Computed values

Crystal & Space group & System & Functional & Remark & Result \\
\hline
the Rh vacancy on fcc Rh(331) & - & in a larger cell of 180 sites, ideal cut & RPBE & the same calculation in r2SCAN missed its lab check on pure metals' adatoms & activation energy for migration along [-110] 1.01 eV; diffusion barrier Em perpendicular to [-110] 1.81 eV \\
orthorhombic Ru2Si & Pnma, #62 & Ru on Si's site paired with one Si vacancy & RPBE & the same calculation in r2SCAN missed its lab check on diffusion in compounds; its lowest form is Ru vacancy plus 2 × Ru on Si's site; a lower path may exist & migration barrier along the a axis 3.49 eV; total activation enthalpy of diffusion along [100], ΔHf + ΔHm, at stoichiometry and 300 °C 6.45 eV; migration barrier along the a axis relative to the lowest metastable state on the path 3.23 eV; saddle-point energy relative to the unreconstructed defect, along a 2.95 eV; Em along b 3.42 eV; E_f + Em for diffusion along [010], stoichiometric crystal at 300 °C 6.38 eV \\
tetragonal NTi2 & P42/mnm, #136 & migration of the nickel interstitial & DFT-r2SCAN & not checked against measurements & diffusion barrier along [001] 0.51 eV; barrier to long-range 3D migration 2.78 eV; dissolution energy of Ni at the rate-limiting saddle point (reference: bulk nickel) 3.06 eV \\
cubic Nb & Im-3m, #229 & copper diffusing by the vacancy mechanism, occupying the Nb lattice site, associated with a missing Nb atom & optB86b-vdW on r2SCAN geometries & not checked against measurements & barrier to long-range 3D migration 1.01 eV; highest transition-state energy among the impurity hops, referenced to the ground-state impurity–vacancy complex 1.01 eV; solute–vacancy binding energy (positive = attractive) 0.30 eV \\